Simulation summary

Calculations on O vacancy near the amorphous SiO<sub>2</sub>/amorphous InGaZnO<sub>4</sub> interface (3.1 Å into the amorphous InGaZnO4 from interface 2) with TASK (remark: one site in one model; a metastable level in HSE06; the glass itself may hold the carrier; a lower structure may be missing; the same calculation in HSE06 missed its lab check) yield a (+2/+1) charge transition level above the VBM of amorphous InGaZnO<sub>4</sub> of 1.53 eV.

With r2SCAN meta-GGA, we obtain for an O vacancy near the interface of amorphous Al2O3 on amorphous InGaZnO4 (5.1 Å into the amorphous InGaZnO4 from interface 1, at a site bonded to 2 Ga + 2 Zn) (remark: one site in one model; one charge is only metastable; the glass itself may hold the carrier; includes a wider rearrangement of the stack; not converged with the cell's size; a lower structure may be missing; the same calculation in HSE06 missed its lab check) a (+2/0) charge transition level above the VBM of amorphous InGaZnO<sub>4</sub> of 2.35 eV.